Calculated properties

* SbTe (P-3m1): r2SCAN+D4 bulk modulus K 30 GPa
* BaSm2O4 (Pnma): r2SCAN bulk modulus K 113 GPa